Formula  Symmetry  System  Functional  Remark  Result
MnS  I-4m2, #119  Cr incorporated on the Mn sublattice (CrMn), 1 in 16  HSE06  -  calculated electronic gap between occupied and empty levels 2.055 eV; net spin magnetization integrated over the cell 1 Bohr magnetons; maximum atom-resolved spin moment 4.412 Bohr magnetons
In8P6AsSb  Pm, #6  neutral P vacancy (VP) (site 2 of 6), 32-atom cell  HSE06  -  calculated electronic gap between occupied and empty levels 0.000 eV
In2Te5(I)  -  Si incorporated on the In sublattice (SiIn) (site 2 of 2), 25% Si  r²SCAN+D3(BJ)  -  calculated electronic gap between occupied and empty levels 0.000 eV
KCrS2  R3m, #160  Ti incorporated on the Cr sublattice (TiCr), 1 in 7  HSE06  -  calculated electronic gap between occupied and empty levels 1.931 eV; net spin magnetization integrated over the cell 19 Bohr magnetons; maximum atom-resolved spin moment 3.095 Bohr magnetons
Ga3PAsSb  Pm, #6  Si incorporated on the Ga sublattice (SiGa) (site 6 of 6), 1 in 12  MS2  -  calculated electronic gap between occupied and empty levels 0.000 eV
W3MoS5Te3  P3m1  -  rVV10  -  calculated electronic gap between occupied and empty levels 0.000 eV
In5AlAs3Sb3  P3m1, #156  neutral As vacancy (VAs) (site 2 of 3), 36-atom cell  PBEsol  -  calculated electronic gap between occupied and empty levels 0.000 eV
Sn2GeSe3  P3m1, #156  neutral Se antisite on the Sn site (SeSn) (site 2 of 2), 24-atom cell  r2SCAN  -  calculated electronic gap between occupied and empty levels 0.000 eV
YbMnSb2  P4/nmm  neutral Mn vacancy, 32-atom cell  HSE06  4f levels left out  calculated electronic gap between occupied and empty levels 0.000 eV
Al5P3AsSb  R3m, #160  Ge incorporated on the As sublattice (GeAs), 1 in 4  HSE06  -  calculated electronic gap between occupied and empty levels 0.000 eV
SrMnBi2  C2, #5  neutral Mn vacancy (VMn) (site 1 of 2), 32-atom cell  HSE06  doubtful  calculated electronic gap between occupied and empty levels 0.059 eV; net spin magnetization integrated over the cell 3 Bohr magnetons
Ti3SiO8  P2/m  neutral O vacancy (site 2 of 4), 48-atom cell  LC-ωPBE  -  calculated electronic gap between occupied and empty levels 6.056 eV; net spin magnetization integrated over the cell 2 Bohr magnetons; maximum atom-resolved spin moment 0.623 Bohr magnetons
braggite (PdPt3S4)  -  Cl incorporated on the S sublattice (ClS), 1 in 16  PBEsol  -  calculated electronic gap between occupied and empty levels 0.000 eV
CsBi2Br7  P-1, #2  neutral Br interstitial (Br(i)), 40-atom cell  PBEsol  -  calculated electronic gap between occupied and empty levels 0.450 eV
ZrTi2Sn2S10  P3m1, #156  Br incorporated on the S sublattice (BrS) (site 6 of 10), 1 in 30  HSE06+D3(BJ)  -  calculated electronic gap between occupied and empty levels 0.000 eV
HfSnS2Se2  P3m1, #156  Br incorporated on the Se sublattice (BrSe) (site 2 of 4), 1 in 16  r²SCAN+D3(BJ)-ATM  -  calculated electronic gap between occupied and empty levels 0.000 eV